DFT results

r2SCAN+rVV10 predicts that ordered Ga0.875Al0.125S (#156) (uniaxial strain ∥ [11-20]: -1%) has a strain energy per atom of 0.783 meV atom⁻¹ and a uniaxial stress (+ tensile, − compressive) of -1.170 GPa.

r2SCAN+rVV10 gives the calcium tin sulfide CaSnS2 (#123) (+3% (001) biaxial strain) a strain energy per atom of 18.96 meV atom⁻¹ and an average in-plane stress (tensile positive) of 3.973 GPa.